Calculated properties

[r2SCAN with HSE06 band edges] wurtzite AlN (P63mc), Ni substitutional on Al: charge-state transition level (2+/+) referenced to the VBM = 0.10 eV, charge-state transition level (2+/+) under the CBM = 5.50 eV, charge-state transition level (+/0) referenced to the VBM = 0.78 eV, charge-state transition level (+/0) under the CBM = 4.82 eV, charge-state transition level (0/-) referenced to the VBM = 2.68 eV, charge-state transition level (0/-) under the CBM = 2.92 eV
[r2SCAN with HSE06 band edges] Al2ZnS4 (Fd-3m), antisite S on the Zn sublattice, at the defect's most favorable μ limit: ΔE_f(q = +2) with the Fermi energy at the VBM = 0.34 eV, ΔE_f(q = +1) with the Fermi energy at the VBM = 1.00 eV, ΔE_f(q = 0) with the Fermi energy at the VBM = 1.88 eV, ΔE_f(q = -1) with the Fermi energy at the VBM = 3.97 eV, ΔE_f(q = -2) with the Fermi energy at the VBM = 6.53 eV
[r2SCAN] A15 IrTi3 (Pm-3n), (100) slab, terminated by half a plane of Ti2Ir, with Ti beneath: surface formation energy = 2.24 J/m²
[r2SCAN+U] WTaO5 (C2/c), (11-1) slab, terminated by half a plane of W, with O beneath: surface relaxation Δz of the outer W atoms (relative to the slab center, outward positive) = -0.23 Å
[r2SCAN] chalcopyrite AlAgSe2, neutral Ag vacancy, Ag-rich limit: defect formation enthalpy ΔH_f = 0.93 eV
[r2SCAN] Ca2NBr (R-3m), (10-11) surface, ending in half a plane of Br over Ca, from the bulk band edges: EA = 1.86 eV
[r2SCAN with HSE06 band edges] Al2C3N6 (R-3c), S substitutional on N, reservoirs: phases into which the host would decompose: ΔE_f(q = +1) with the Fermi energy at the VBM = 0.10 eV, ΔE_f(q = 0) with the Fermi energy at the VBM = 2.88 eV, ΔE_f(q = -1) with the Fermi energy at the VBM = 5.37 eV, ΔE_f(q = -2) with the Fermi energy at the VBM = 9.75 eV, ΔE_f(q = -3) with the Fermi energy at the VBM = 13.79 eV
[r2SCAN+rVV10] LaC (C2/m): single-layer thickness (outermost atoms, center to center) = 2.79 Å, relaxation strain of the exfoliated layer = 0.0 %, interlayer d-spacing of the bulk = 6.71 Å, shortest interatomic distance between layers = 4.17 Å